First-principles data

Sr2Co3Ag4 (Fmmm)
functional: PBEsol+DMFT
remark: not the ground state
long-time d-shell moment in the paramagnet (maximum over sites): 1.289 μB
largest equal-time local magnetic moment of any d shell: 1.698 μB
mass enhancement m*/m: 4.286

tetragonal Pd2CuGa (P4/mmm)
functional: WC
E_f: -0.5 eV atom⁻¹